DFT results

At the PBE+U level, LiMnHf2F11 [Cm] shows a cell volume per atom of 14.2 Å³/atom. At the MACE-MPA-0 (machine-learned potential) level, BaCaHf₂O₆ [Imm2, orthorhombic] shows a cell volume per atom of 14.0 Å³/atom. According to PBE, Ti5Nb2N7 [C2/m] has a cell volume per atom of 9.9 Å³/atom. According to PBE, B2 TiCo has a cell volume per atom of 13.2 Å³/atom. At the r2SCAN level, GaAlN₂ [R3̄m, rhombohedral] shows a cell volume per atom of 8.8 Å³/atom. At the PBE+D3(BJ) level, ZrReS4 [P-6m2] shows a cell volume per atom of 19.4 Å³/atom. According to MACE-MPA-0 (machine-learned potential), HfSnSi₂O₈ [I4̄m2, tetragonal] (biaxial ε_∥ = +3%, (110) plane) has a cell volume per atom of 11.3 Å³/atom. At the PBE level, SnSi₄Ge₅ [R3m, rhombohedral] (biaxial ε_∥ = -1%, (0001) plane) shows a cell volume per atom of 23.0 Å³/atom.